Computed values

Within r²SCAN+rVV10, Ba2SeS [R-3m] is found to have a shear modulus of elasticity of 25 GPa and a modulus of elasticity of 63 GPa.
Within r²SCAN, Sc2PdAg [Fm-3m, No. 225] is found to have a shear modulus of elasticity of 33 GPa and a modulus of elasticity of 89 GPa.
Within r²SCAN+rVV10, Sr2Eu2In2N [I41/amd] is found to have a shear modulus of elasticity of 30 GPa and a modulus of elasticity of 72 GPa.
BaCu2Sb2 [P4/nmm, No. 129] was studied in r²SCAN, where its shear modulus of elasticity equals 29 GPa and its modulus of elasticity equals 76 GPa.
KTlZrS3 [P21/m, No. 11] was studied in r²SCAN+rVV10, where its shear modulus of elasticity equals 24 GPa and its modulus of elasticity equals 60 GPa.
Within r²SCAN+U+rVV10, Mg3NiO4 [Pm-3m, No. 221] is found to have a shear modulus of elasticity of 131 GPa and a modulus of elasticity of 316 GPa.
Within r²SCAN, CaMgNi4 [F-43m, No. 216] is found to have a shear modulus of elasticity of 56 GPa and a modulus of elasticity of 144 GPa.
Within r²SCAN, In3AlP4 [P-43m] is found to have a shear modulus of elasticity of 38 GPa and a modulus of elasticity of 97 GPa.